Computed values

crystal	case	theory	remark	core-level Si 2p3/2 binding energy (from the vacuum level of the adsorbate-free surface, calibrated to one measured line) [eV]	core-level Si 2p3/2 binding-energy shift (relative to the substrate's own line) [eV]
Si(100)-2×1 surface saturated with H–Si–Si–OH dimers, all oriented the same way within a row	surface Si atom (bonded to O and 2 Si, and to O of the adsorbate; 1.5 Å below the adsorbate-free surface's top heavy atom) beside reacted CO2 (inserted into a surface Si-Si bond), adsorbate coverage of 0.85 per nm²	HSE06 ΔSCF on r2SCAN+rVV10 geometries	other products may be lower	105.46	1.78